DFT results

At the DFT (r2SCAN) level, the (100) surface of BaAl2Te4 (P4/nbm) (4.2 Å film) shows an electron affinity of 3.02 eV. At the DFT (PBEsol) level, the (10-10) surface of CdGa2HfO6 (P-3m1) (5.9 Å film) shows an electron affinity of 4.27 eV. At the hybrid DFT (HSE06) level, the (010) surface of Bi4S3Se3 (Pmc21) (11.5 Å film) shows an electron affinity of 3.94 eV. At the PBEsol+D3 level, Ga at the B position (GaB) in a sheet of BSe (on 1 of 32 sublattice sites) shows an electron affinity of 2.99 eV. At the DFT (PBEsol) level, 3R-ScAgO2 (11-20) (d_slab = 4.8 Å) shows an electron affinity of 2.46 eV. According to vdW-DF-cx, the (11-20) surface of KPF6 (R-3) (14.6 Å film) has an electron affinity of 1.26 eV. At the DFT (LDA) level, Cd2OTe (110) (I-42d) (d_slab = 4.1 Å) shows an electron affinity of 4.16 eV. According to hybrid DFT (HSE06), the (001) surface of cotunnite PbCl2 (Pnma) (14.9 Å film) has an electron affinity of 3.94 eV. At the HISS level, CuZnGaSe3 (010) (Cm) (d_slab = 7.9 Å) shows an electron affinity of 3.45 eV. At the DFT (PBEsol) level, In2Ga2BAs5 (010) (Cm) (d_slab = 7.9 Å) shows an electron affinity of 4.15 eV. At the HSE06+D3(BJ) level, a two-dimensional (2D) nanosheet of As (P-3m1) (2 ML) shows an electron affinity of 3.95 eV. At the DFT (PBEsol) level, BaScAuTe3 (010) (P21/m) (d_slab = 13.0 Å) shows an electron affinity of 3.76 eV. According to PBEsol+D3, a two-dimensional (2D) nanosheet of ordered Sn0.5Ge0.5S0.75Se1.25 (Pm) (number of layers: 1) (remark: doubtful) has an electron affinity of 5.70 eV. At the DFT (PBEsol) level, the (001) surface of TmVO4 (I41/a) (5.5 Å film) shows an electron affinity of 6.89 eV. At the DFT (PBEsol) level, ZrPbO4 (110) (I41md) (d_slab = 12.3 Å) shows an electron affinity of 6.50 eV. At the LAK level, K2AgAuS2 (100) (C2/m) (d_slab = 12.1 Å) shows an electron affinity of 1.97 eV. At the DFT (r2SCAN) level, a two-dimensional (2D) nanosheet of H2Cd2O3 shows an electron affinity of 2.44 eV. According to DFT (PBEsol), the (001) surface of Mg2C3 (Pnnm) (7.4 Å film) has an electron affinity of 2.65 eV. According to DFT (LDA), MgZn2SSe2 (100) (I-4m2) (d_slab = 7.9 Å) has an electron affinity of 4.08 eV. According to HSE03, ordered Cd0.8Zn0.2S0.8Te0.2 (100) (Imm2) (d_slab = 8.3 Å) has an electron affinity of 3.87 eV. According to DFT (PBEsol), the (100) surface of FeAsO4 (Pmn21) (8.7 Å film) (remark: not the ground state) has an electron affinity of 6.68 eV. According to hybrid DFT (HSE06), the (010) surface of Ba3Zn2P4 (C2/m) (8.6 Å film) has an electron affinity of 2.31 eV. At the DFT (PBEsol) level, MgPb2Se3 (10-10) (P-3m1) (d_slab = 3.6 Å) shows an electron affinity of 3.85 eV. According to HISS, Ti2HgBr4 (010) (C2/m) (d_slab = 6.9 Å) has an electron affinity of 3.45 eV. According to DFT (PBEsol), ordered AgTe0.5S0.5 (110) (Cmc21) (d_slab = 4.1 Å) has an electron affinity of 3.83 eV. According to DFT (PBEsol), orthorhombic-I ZrO2 (010) (d_slab = 15.1 Å) has an electron affinity of 3.64 eV. Experimentally, ZrO2 (phase not stated) has an electron affinity of 2.5 eV. According to SG4, 2H delafossite AgAlO2 (10-10) (d_slab = 7.5 Å) has an electron affinity of 3.87 eV. According to DFT (LDA), the (100) surface of CsKS (P4/nmm) (15.1 Å film) has an electron affinity of 1.54 eV. At the r²SCAN+D3(BJ)-ATM level, MgLa2PtO6 (010) (P21/c) (d_slab = 8.5 Å) shows an electron affinity of 4.64 eV. According to PBEsol+D3, the (11-20) surface of MgCdHg3S5 (R3m) (8.3 Å film) has an electron affinity of 4.16 eV. According to HISS+SOC, a two-dimensional (2D) nanosheet of HfP2O6F2 (P-3m1) (3 ML) has an electron affinity of 2.15 eV. At the hybrid DFT (HSE06) level, a (100) film of InGaN2 (about 8 Å thick ({11-20} on the underlying hexagonal axes), with Y for the outermost In) shows an electron affinity of 2.34 eV.